Computed values

[r2SCAN meta-GGA] Ba₂Pd₃Zn (Pmm2, No. 25): maximum ρλ over the transport axes = 45.8 ×10⁻¹⁶ Ω m²
[r²SCAN+rVV10] BaPdBiSb (Cmcm, No. 63): maximum ρλ over the transport axes = 59.8 ×10⁻¹⁶ Ω m²
[r²SCAN+rVV10] Ti₃SbTe₃ (P6₃/m, No. 176): maximum ρλ over the transport axes = 110 ×10⁻¹⁶ Ω m², spin polarization P of the electric current = 11 %
[r2SCAN meta-GGA] FePt₉In₂ (P4/mmm, No. 123): maximum ρλ over the transport axes = 15.8 ×10⁻¹⁶ Ω m², spin polarization P of the electric current = 26 %
[r2SCAN meta-GGA] Y2PdGa7 (P4mm): maximum ρλ over the transport axes = 63.6 ×10⁻¹⁶ Ω m²
[r2SCAN meta-GGA] Sc₂Rh₃Ir₃B₄ (P2/m, No. 10): maximum ρλ over the transport axes = 26.8 ×10⁻¹⁶ Ω m²
[r2SCAN meta-GGA] MgHfP2 (R-3m): maximum ρλ over the transport axes = 61.2 ×10⁻¹⁶ Ω m²
[r2SCAN meta-GGA] Sr₂PtGe₂ (C2/m, No. 12): maximum ρλ over the transport axes = 146 ×10⁻¹⁶ Ω m²
[r2SCAN meta-GGA] Ca₆PdZn₅ (Cmmm, No. 65): maximum ρλ over the transport axes = 13.8 ×10⁻¹⁶ Ω m²
[r2SCAN meta-GGA] LaMgPd (Pnma): maximum ρλ over the transport axes = 29.8 ×10⁻¹⁶ Ω m²
[r2SCAN meta-GGA] Hf₂Ir₅GaB₂ (P4/mbm, No. 127): maximum ρλ over the transport axes = 62.0 ×10⁻¹⁶ Ω m²
[r2SCAN meta-GGA] WIrP (Pnma, No. 62): maximum ρλ over the transport axes = 120 ×10⁻¹⁶ Ω m²
[r2SCAN meta-GGA] Ga₂Al₂Sn (P4/mbm, No. 127): maximum ρλ over the transport axes = 9.82 ×10⁻¹⁶ Ω m²
[r2SCAN meta-GGA] Rh2CuZn (C2/m): maximum ρλ over the transport axes = 11.5 ×10⁻¹⁶ Ω m²
[r²SCAN+rVV10] CsAg2IrCl8 (P-1): maximum ρλ over the transport axes = 266 ×10⁻¹⁶ Ω m², spin polarization P of the electric current = -99 %
[r2SCAN meta-GGA] AgSnIrS₃ (Cmcm, No. 63): maximum ρλ over the transport axes = 658 ×10⁻¹⁶ Ω m²
[r2SCAN meta-GGA] beta-Ti₂Se: maximum ρλ over the transport axes = 43.3 ×10⁻¹⁶ Ω m²
[r2SCAN meta-GGA] Y₂ScMg₈ (C2/m, No. 12): maximum ρλ over the transport axes = 27.9 ×10⁻¹⁶ Ω m²
[r²SCAN+rVV10] Sn₃Sb₄ (R-3m, No. 166): maximum ρλ over the transport axes = 25.1 ×10⁻¹⁶ Ω m²
[r2SCAN meta-GGA] Mo₂AlB₂ (P4/mbm, No. 127): maximum ρλ over the transport axes = 15.1 ×10⁻¹⁶ Ω m²
[r2SCAN meta-GGA] W13Mo3 (Amm2): maximum ρλ over the transport axes = 10.1 ×10⁻¹⁶ Ω m²
[r2SCAN meta-GGA] NaSi₆ (Cmcm, No. 63): maximum ρλ over the transport axes = 55.9 ×10⁻¹⁶ Ω m²
[r2SCAN meta-GGA] Fe₃Pt₄Ga (Pmmm, No. 47): maximum ρλ over the transport axes = 25.6 ×10⁻¹⁶ Ω m², spin polarization P of the electric current = 57 %
[r2SCAN meta-GGA] FeIrSi (Pnma, No. 62): maximum ρλ over the transport axes = 16.8 ×10⁻¹⁶ Ω m², spin polarization P of the electric current = 35 %